Calculated properties

Ti4Cu3O12 [Im-3, No. 204]
functional: r2SCAN
imaginary dielectric function ε2 (interband only) at 3 eV: 3.8
imaginary dielectric function ε2 (interband only) at 5 eV: 3.8

Hf3Ta3N [Fd-3m]
functional: r2SCAN
imaginary dielectric function ε2 (interband only) at 0.5 eV: 112
imaginary dielectric function ε2 (interband only) at 0.75 eV: 64
imaginary dielectric function ε2 (interband only) at 1 eV: 43
imaginary dielectric function ε2 (interband only) at 1.25 eV: 40
imaginary dielectric function ε2 (interband only) at 1.5 eV: 24
imaginary dielectric function ε2 (interband only) at 2 eV: 20

ThCr2Si2-type Co2PuSi2
functional: r2SCAN
imaginary dielectric function ε2 (interband only) at 0.5 eV: 22
imaginary dielectric function ε2 (interband only) at 0.75 eV: 38
imaginary dielectric function ε2 (interband only) at 1 eV: 45
imaginary dielectric function ε2 (interband only) at 1.25 eV: 43
imaginary dielectric function ε2 (interband only) at 1.5 eV: 31
imaginary dielectric function ε2 (interband only) at 2 eV: 20

Mo6Nb5Sc [Immm, No. 71]
functional: r2SCAN
imaginary dielectric function ε2 (interband only) at 0.5 eV: 163
imaginary dielectric function ε2 (interband only) at 0.75 eV: 70
imaginary dielectric function ε2 (interband only) at 1 eV: 42
imaginary dielectric function ε2 (interband only) at 1.25 eV: 31
imaginary dielectric function ε2 (interband only) at 1.5 eV: 20
imaginary dielectric function ε2 (interband only) at 2 eV: 19

Mo8W2Sc [C2/m, No. 12]
functional: r2SCAN
imaginary dielectric function ε2 (interband only) at 3 eV: 23
imaginary dielectric function ε2 (interband only) at 5 eV: 18

NiY2Ge [P2_1/m, No. 11]
functional: r2SCAN
imaginary dielectric function ε2 (interband only) at 3 eV: 9.5
imaginary dielectric function ε2 (interband only) at 5 eV: 9.1

millerite (NiS) [R3m]
functional: r2SCAN
imaginary dielectric function ε2 (interband only) at 0.5 eV: 19
imaginary dielectric function ε2 (interband only) at 0.75 eV: 41
imaginary dielectric function ε2 (interband only) at 1 eV: 31
imaginary dielectric function ε2 (interband only) at 1.25 eV: 26
imaginary dielectric function ε2 (interband only) at 1.5 eV: 25
imaginary dielectric function ε2 (interband only) at 2 eV: 19

GaPtSb [F-43m, No. 216]
functional: r2SCAN
imaginary dielectric function ε2 (interband only) at 0.5 eV: 37
imaginary dielectric function ε2 (interband only) at 0.75 eV: 27
imaginary dielectric function ε2 (interband only) at 1 eV: 25
imaginary dielectric function ε2 (interband only) at 1.25 eV: 20
imaginary dielectric function ε2 (interband only) at 1.5 eV: 15
imaginary dielectric function ε2 (interband only) at 2 eV: 16

FeMg3Y4 [P4/mmm, No. 123]
functional: r2SCAN
imaginary dielectric function ε2 (interband only) at 0.5 eV: 58
imaginary dielectric function ε2 (interband only) at 0.75 eV: 33
imaginary dielectric function ε2 (interband only) at 1 eV: 21
imaginary dielectric function ε2 (interband only) at 1.25 eV: 19
imaginary dielectric function ε2 (interband only) at 1.5 eV: 18
imaginary dielectric function ε2 (interband only) at 2 eV: 14

AuCuTl2Se4 [I-4, No. 82]
functional: r2SCAN+rVV10
imaginary dielectric function ε2 (interband only) at 0.5 eV: 11
imaginary dielectric function ε2 (interband only) at 0.75 eV: 15
imaginary dielectric function ε2 (interband only) at 1 eV: 21
imaginary dielectric function ε2 (interband only) at 1.25 eV: 15
imaginary dielectric function ε2 (interband only) at 1.5 eV: 13
imaginary dielectric function ε2 (interband only) at 2 eV: 8.1

Ni7Ce2P4 [Pmn2_1, No. 31]
functional: r2SCAN
imaginary dielectric function ε2 (interband only) at 3 eV: 12
imaginary dielectric function ε2 (interband only) at 5 eV: 7.9

PtRhZr6 [I4/mmm, No. 139]
functional: r2SCAN
imaginary dielectric function ε2 (interband only) at 3 eV: 12
imaginary dielectric function ε2 (interband only) at 5 eV: 9.5